Simulation summary

When the (110) surface of ordered NbW₀.₅Mo₀.₅ in F-43m (4.5 Å thin film) is calculated with DFT (PBEsol) (remark: doubtful), the DOS within ~0.2 eV of E_F is 0.945 states/eV per atom.
We ran r2SCAN meta-GGA on a (100) film of ScNiSn (about 10 Å thick, with In for the outermost Sn) and found that its DOS within ~0.2 eV of E_F is 0.594 states/eV per atom.
We ran DFT (PBEsol) on the (11-20) surface of Ti2In2N in R-3m (9.4 Å film) and found that its DOS within ~0.2 eV of E_F is 0.557 states/eV per atom.
When TaMnCo₂ in Fm-3m is calculated with vdW-DF-C09, the DOS within ~0.2 eV of E_F is 0.709 states/eV per atom, the mean Fermi velocity ⟨v_F⟩ is 2.997 10⁵ m/s, the electron spin polarization in an energy window around E_F is 41.29 % and the largest local spin magnetic moment μ_spin is 3.248 Bohr magnetons.
We ran DFT (PBEsol) on the (010) surface of TiAlNb₂C₄ in C2/m (7.7 Å thin film) and found that its DOS within ~0.2 eV of E_F is 0.379 states/eV per atom.
We ran HSE06 hybrid DFT on a (100) film of BaGa3Al (about 11 Å thick, with Mg for the outermost Al) (remark: doubtful) and found that its DOS within ~0.2 eV of E_F is 0.401 states/eV per atom.
We ran DFT (PBEsol) on Rh₂Pt in I4/mmm and found that its DOS within ~0.2 eV of E_F is 1.517 states/eV per atom, its mean Fermi velocity ⟨v_F⟩ is 4.410 10⁵ m/s, its isotropic shear modulus μ (Hill approximation) is 146.7 GPa, its Young's modulus (Voigt–Reuss–Hill average) is 377.3 GPa, its single-crystal elastic constant C11 is 518.9 GPa and its single-crystal elastic constant C12 is 151.8 GPa.
When the (11-20) surface of AuCu₂Sn₃ in R-3 (10.9 Å thin film) is calculated with DFT (PBEsol), the DOS within ~0.2 eV of E_F is 0.439 states/eV per atom.
We ran r2SCAN meta-GGA on the (101) surface of Ru₂Ir₃Zn in P4/mmm (13.1 Å thin film) and found that its DOS within ~0.2 eV of E_F is 0.873 states/eV per atom.
When the (110) surface of Y₃Cu₂ in Cmmm (4.2 Å thin film) is calculated with DFT (PBEsol), the DOS within ~0.2 eV of E_F is 1.183 states/eV per atom.
When BaAu₂InBi in I-4m2 is calculated with HSE06 hybrid DFT, the DOS within ~0.2 eV of E_F is 0.434 states/eV per atom.
We ran DFT (PBEsol) on the (110) surface of YScIrNi in F-43m (6.9 Å film) (remark: doubtful) and found that its DOS within ~0.2 eV of E_F is 0.775 states/eV per atom.
We ran BLYP on a thin (001)-oriented layer of NbRh (thickness ≈ 11 Å, Ta substituted for the outermost Nb) and found that its DOS within ~0.2 eV of E_F is 0.751 states/eV per atom.
When the (101) surface of Ta4NiP in P4/mcc (7.6 Å film) is calculated with r2SCAN meta-GGA, the DOS within ~0.2 eV of E_F is 0.834 states/eV per atom.
When a (001) film of TiZnBi (about 14 Å thick ({001} on the underlying tetragonal axes)) is calculated with DFT (PBEsol), the DOS within ~0.2 eV of E_F is 0.644 states/eV per atom.
When a (001) film of Ni5GeAs2 (about 11 Å thick (on the ordered crystal's own axes), with Sb for the outermost As) is calculated with HSE06 hybrid DFT, the DOS within ~0.2 eV of E_F is 0.332 states/eV per atom.
When the (110) surface of Pt2Ni3 in I4/mmm (5.7 Å film) is calculated with r2SCAN meta-GGA, the DOS within ~0.2 eV of E_F is 1.032 states/eV per atom, the electron spin polarization in an energy window around E_F is -57.01 % and the largest local spin magnetic moment μ_spin is 1.060 Bohr magnetons.
We ran r2SCAN+SOC on AuCu₂In₄ in C2/m and found that its DOS within ~0.2 eV of E_F is 0.360 states/eV per atom.
We ran DFT (PBEsol) on the (110) surface of Co₄Pt₅Zn in P4/mmm (5.7 Å thin film) and found that its DOS within ~0.2 eV of E_F is 1.442 states/eV per atom and its largest local spin magnetic moment μ_spin is 2.046 Bohr magnetons.
When the (100) surface of AgCu2Al2 in P4/mbm (10.7 Å film) is calculated with HSE06 hybrid DFT, the DOS within ~0.2 eV of E_F is 0.151 states/eV per atom.
When the (100) surface of LaCuIn₃ in I4mm (4.5 Å thin film) is calculated with WC (remark: doubtful), the DOS within ~0.2 eV of E_F is 0.654 states/eV per atom.
When the (100) surface of VAu in P2₁/m (5.5 Å thin film) is calculated with DFT (PBEsol), the DOS within ~0.2 eV of E_F is 0.878 states/eV per atom.
We ran DFT (PBEsol) on the (110) surface of TaCuZn₂ in P4/mmm (7.9 Å thin film) and found that its DOS within ~0.2 eV of E_F is 0.450 states/eV per atom.
When the (111) surface of MgGa₃ in Pm-3m (9.5 Å thin film) is calculated with BEEF-vdW (remark: doubtful: the k-mesh, or the interpolation on it, may be too coarse), the DOS within ~0.2 eV of E_F is 0.394 states/eV per atom.
We ran DFT (PBEsol) on the (110) surface of rocksalt TmAs in Fm-3m (6.1 Å thin film) (remark: doubtful) and found that its DOS within ~0.2 eV of E_F is 4.501 states/eV per atom.
When the (100) surface of CoMnS₃ in P2₁/m (22.6 Å thin film) is calculated with DFT (PBEsol), the DOS within ~0.2 eV of E_F is 0.508 states/eV per atom, the electron spin polarization in an energy window around E_F is -6.42 % and the largest local spin magnetic moment μ_spin is 2.611 Bohr magnetons.
When the (110) surface of Ti₄Mo in I4/m (10.1 Å thin film) is calculated with DFT (PBEsol), the DOS within ~0.2 eV of E_F is 1.478 states/eV per atom.
We ran vdW-DF-cx on the (100) surface of Pt8PdCu2 in C2/m (13.4 Å film) and found that its DOS within ~0.2 eV of E_F is 1.387 states/eV per atom.
We ran HSE06 hybrid DFT on the (101) surface of Ti₄Fe in I4/m (11.0 Å thin film) and found that its DOS within ~0.2 eV of E_F is 0.607 states/eV per atom.
When the (100) surface of AgCu₃ in P4/nmm (8.2 Å thin film) is calculated with DFT-LDA, the DOS within ~0.2 eV of E_F is 0.324 states/eV per atom.
We ran HSE03 on the (110) surface of Zr₂NbBi in P4/mmm (7.8 Å thin film) and found that its DOS within ~0.2 eV of E_F is 0.965 states/eV per atom.
We ran r2SCAN+SOC on the (001) surface of TaPt in Pmma (9.9 Å thin film) and found that its DOS within ~0.2 eV of E_F is 0.820 states/eV per atom.